the third transition state in the aqueous cleavage of the Si-O bond of Si(NH2)3-OSiH3 (a cluster model of silicon oxynitride) by H2F3⁻, 3 further explicit waters, etchant at 1 mol/L, associative path; at this point: Si-O forms and H transfer / ωB97M-V/SMD//B3LYP-D4 / WBI of the Si–O bond to the leaving group: 0.63 / intrinsic atomic orbital partial charge on the central silicon atom: 1.81 e / net atomic charge of the leaving O from IAO population analysis: -1.02 e / Wiberg bond index (WBI) for the incipient Si–O bond: 0.12
BH2OC(CF3)(CHC(CF3)(O)) adsorbed on the Ir(100) surface / rev-vdW-DF2 (remark: this method missed its lab check on binding energies; a lower, chelated state may have been missed; some starts fell apart, so it may be short-lived) / harmonic free energy of adsorption at 10 Pa and 200 °C: -0.48 eV / harmonic free energy of adsorption at 10 Pa and 300 °C: -0.18 eV / harmonic free energy of adsorption at 10 Pa and 400 °C: 0.13 eV